NaCl-type yttrium monosulfide, (S_Y + Y_S) defect complex, charge: 0; r²SCAN (remark: ends as another defect, in which an exchanged atom lies far from the site that it was given); defect formation energy E<sub>form</sub> of a closely spaced antisite pair: 10.41 eV
rhabdophane-type lanthanum orthophosphate(21-30) surface, top layer O (out of LaPO<sub>6</sub>), then O, LaP (out of La<sub>2</sub>P<sub>2</sub>O<sub>2</sub>), O, 3 O (out of LaPO<sub>6</sub>), O, O, La<sub>2</sub>P<sub>2</sub>O (out of La<sub>2</sub>P<sub>2</sub>O<sub>2</sub>) and O, from the bulk band edges; HSE06; electron affinity (EA): 1.35 eV